First-principles data

A surface Zn atom (bonded to 4 O, and to 2 O of the adsorbate; 1.2 Å below the adsorbate-free surface's top heavy atom) beside reacted acetylacetone (enol) (split into C5H7O2 (on Zn) and H (on O)) on hydroxylated hexagonal (wurtzite) ZnO(10-10) with terminal OH at 3.0, bridging OH at 3.0 and H2O at 3.0 per nm² (surface coverage 0.75 nm⁻²) was studied in r2SCAN+rVV10 (remark: other products may be lower), where its Zn-O bond length (min) equals 2.07 Å, its maximum Zn–O bond length equals 2.17 Å, its d_min(Zn_surf–O_ads) equals 2.11 Å and its d_max(Zn–O) to the adsorbate equals 2.16 Å.